DFT results

Within r²SCAN+rVV10, a substrate-free ZrO2 film 8 cation layers thick, cut parallel to the (-101) plane of the monoclinic P21/c crystal (F substituted for O at 2 F per O, 1 O replaced per 35 Å² on each face) (remark: not checked against measurements) is found to have a surface stress fxx (x along the 5.23 Å cell edge, tensile > 0) of 1.07 N/m, a surface stress σs perpendicular to the 5.23 Å cell vector (negative if compressive) of 2.04 N/m and an unsigned shear surface stress along the cell's 5.23 Å side of 0.01 N/m.